Calculated properties

bare monoclinic-phase HfO$_{2}$ (001) substrate, F atom (in BF2; bonded to B) of reacted BF3 (split into BF2 (on Hf and O) and F (on Hf)), coverage 0.95 per nm² / HSE06 ΔSCF on r²SCAN+rVV10 geometries (remark: its lab check passed, but had no case like this; the surface is metastable, as it has a lower form; other products may be lower) / F 1s BE (vs. E$_{vac}$ of the adsorbate-free surface, one-point calibration to experiment): 691.22 eV
surface reaction AlH$_{2}$Cl* → AlHCl* + H* over θ-CuAl$_{2}$(101) (Al/Cu termination) / rev-vdW-DF2 / Al-H separation at the saddle point for the dissociating bond: 2.33 Å / abs(ν$_{imag}$) at the TS, rigid slab: 77 1/cm / Bader charge on the adsorbate in the transition state (net): -0.46 e / ZPVE correction to the forward barrier height: -0.05 eV
Ga_1 on Pt(111) / transition-state theory on r²SCAN+rVV10 (remark: this method missed its lab check on barriers; the program warned about an electronic state) / jump rate per path along the easiest diffusion direction at 25 °C: 2e+09 s⁻¹ / jump rate per path along the easiest diffusion direction at 100 °C: 8.3e+09 s⁻¹ / jump rate per path along the easiest diffusion direction at 250 °C: 4.3e+10 s⁻¹ / jump rate per path along the easiest diffusion direction at 400 °C: 1.1e+11 s⁻¹
(001)-oriented polar orthorhombic Hf$_{0.5}$Zr$_{0.5}$O$_{2}$ (space group Pca2_1) between short-circuited titanium-terminated TiN(111) electrodes, 8 cation planes thick, ordered alloy, rock-salt TiN strained to fit the film, abrupt single-domain model, polarization counted from cubic fluorite, polarized from bottom to top, with one added H atom in the top electrode, one per 79 Å², neutral cell / r²SCAN+rVV10 (remark: not checked against measurements; the film became distorted at an interface) / formation energy of the added H, relative to H$_{2}$ at 0 K, uncorrected: 2.04 eV / electrons transferred from defect to bottom-electrode atoms (Bader): -0.13 / Bader electron transfer from the defect to the top electrode atoms: -0.30 / Bader charge of the added H: -0.40 e / depth of the added H past the electrode's first metal plane: 2.62 Å
β-Ga2O3 (space group C2/m), Cl on O's site next to N on O's site, charge +1, spin 1/2, on the O site with 3 Ga at a mean 1.91 Å and the O site with 3 Ga at a mean 1.87 Å, about C1 symmetry, nucleus: Cl with 3 Ga at 2.28 to 2.41 Å, part of the defect, 3.15 Å from the atom with the most spin / DD-PBE0 on HSE06 geometries (remark: the isotropic part lacks core polarization) / ³⁵Cl isotropic hyperfine coupling constant: -0.01 MHz / ³⁵Cl dipolar hyperfine constant T (A∥ = a$_{iso}$ + 2T): 1.33 MHz
(101) surface of α-cristobalite SiO$_{2}$ with a single-silanol density of 4.9 nm⁻², surface O atom (bonded to Si, and to Bi of the adsorbate; 0.4 Å below the adsorbate-free surface's top heavy atom) beside the adsorbed product of the step O-BiCl2* + Sb(SiMe3)3 → O-BiCl(Sb(SiMe3)2)* + SiMe3Cl (earlier: BiCl3 binds at O-H and loses Cl as HCl), coverage 0.61 per nm² / r²SCAN on r²SCAN+rVV10 geometries (remark: the product may have lower forms) / Bader effective charge of oxygen in the ground state: -1.45 e
PtAl (space group P213), free-standing 4.88 nm thick (100) film, 40 atomic layers, both faces Al/Pt-terminated and cut 0.92 Å above the next Al/Pt layer, 300 K, current along the more conductive in-plane <100> axis, by projection on atomic spheres / r²SCAN / G$_{layer}$/G$_{total}$ (ballistic, layer 13 from the top, Al/Pt): 1.9 % / G$_{layer}$/G$_{total}$ (ballistic, layer 14 from the top, Al/Pt): 2.1 % / G$_{layer}$/G$_{total}$ (ballistic, layer 15 from the top, Al/Pt): 2.1 % / G$_{layer}$/G$_{total}$ (ballistic, layer 16 from the top, Al/Pt): 2.1 % / G$_{layer}$/G$_{total}$ (ballistic, layer 17 from the top, Al/Pt): 2.2 % / G$_{layer}$/G$_{total}$ (ballistic, layer 18 from the top, Al/Pt): 2.3 %
[Zr(C$_{2}$H$_{3}$O$_{2}$)(OH)(H$_{2}$O)$_{5}$]2+ cation in aqueous media, dodecahedral, singlet, ligand bound by 2 carboxyl O; ligand, in any protonation state: acetate / ωB97M-V/SMD//B3LYP-D4 with 12 explicit outer waters / total outer-water charge (IAO): 0.59 e